Calculated properties

| formula | symmetry | case | observed | functional | remark | result |
|---|---|---|---|---|---|---|
| ordered Ge₀.₅Si₀.₅O₂ | Cc | neutral V_Ge (site 1 of 2), 24-atom host supercell | - | PBE | - | M_tot per cell 4 μB |
| Sn2Pt2S7Se | Cm | sheet, 2 layers | - | HSE06@PBE | - | calculated Eg^dir 2.299 eV |
| Ge4Si3 | Cm | Sn substituting for Ge (site 4 of 8), 1 in 24 | - | PBE | - | calculated largest energy gap near the Fermi level 0.399 eV; calculated gap between the highest occupied and lowest unoccupied levels 0.399 eV |
| Hf2ZrTiO8 | I-42m | neutral Ti-on-Hf antisite, 24-atom cell, from the pure elements | - | PBEsol | doubtful | E_f 1.64 eV |
| Pt₃PdSi₄ | Pm | Fe_Pt (site 2 of 3), substituted fraction x = 1/12 | - | PBEsol | - | electronic DOS in a window of about ±0.4 eV centered on the Fermi energy 0.255 states/eV per atom |
| zinc blende indium nitride | - | (110) facet, 5.4 Å slab | bulk InN (zincblende, F-43m): band gap 0.61 eV (direct) | HSEsol | - | calculated band gap 1.31 eV |
| zinc blende Si₀.₅Ge₀.₅ | F-43m | (110) facet, slab thickness 4.0 Å, H-passivated | - | HSE06@PBE | - | calculated Eg^dir 2.908 eV |
| YScTa₂O₈ | P2 | - | - | r2SCAN | - | ΔEf -3.51 eV per atom |